Simulation summary

* α-cristobalite SiO2(101) with 4.9 single silanols per nm², band of the symmetric C-H stretch of CH3 bonded to O (one mode per cell) at the reacting site after the step O-H* + Hf(MeCp)2Me(OMe) → O-Hf(MeCp)Me(OMe)* + MeCpH, 1.6 nm² cell: PBEsol (remark: such values missed their lab check in r2SCAN+rVV10; the product may have lower forms) harmonic wavenumber 2915 cm⁻¹